- α-cristobalite SiO2(101) surface with 4.9 single silanol groups per nm², gain peak (mostly the bend of CH bonded to two C and Hf) in the infrared difference spectrum (after less before, reacting groups only, field normal to the surface, 20 cm-1 line width) of the step O-H* + Hf(MeCp)2Me(OMe) → O-Hf(MeCp)2Me* + MeOH, 1.6 nm² cell: r2SCAN+rVV10 (remark: such values missed their lab check in r2SCAN+rVV10; the product may have lower forms) ν̃_harm 1255 cm-1